OH-terminated α-cristobalite SiO2(101) bearing 4.9 single Si–OH groups per square nanometer, N atom (in C4H12NO3Si; bonded to 2 C and Si; accepting an H bond from O) of the adsorbed product of the step O-SiMe2(NMe2)* + O3 → O-SiMe(NMe2)(OOOMe)* (earlier: SiMe2(NMe2)2 binds at O-H and loses NMe2 as HNMe2), surface concentration Γ = 0.61 nm⁻² / r²SCAN ΔSCF on r²SCAN+rVV10 geometries (remark: not checked against measurements; the product may have lower forms) / core-level N 1s binding-energy shift (relative to N bonded to 2 C and Si in gaseous SiMe2(NMe2)2): 0.85 eV / initial-state part of the N 1s shift (relative to N bonded to 2 C and Si in gaseous SiMe2(NMe2)2): 1.55 eV / final-state (screening) part of the N 1s shift (relative to N bonded to 2 C and Si in gaseous SiMe2(NMe2)2): -0.70 eV
ordered Hf0.5Zr0.5O2 in Pc, complex of a H interstitial defect and Y incorporated on the Hf sublattice (H_i–Y_Hf), polar orthorhombic phase, Hf and Zr in alternate (001) planes, charge +1, spin 1/2, about C1 symmetry, nucleus: Zr with 7 O at 2.09 to 2.27 Å, 2.11 Å from the atom with the most spin / r²SCAN on HSE06 geometries (remark: the isotropic part is numerically unsure by about 3 MHz; the isotropic part lacks core polarization; in a test radical the isotropic part was over 25% off the all-electron value) / isotropic ⁹¹Zr hyperfine coupling a: 9.76 MHz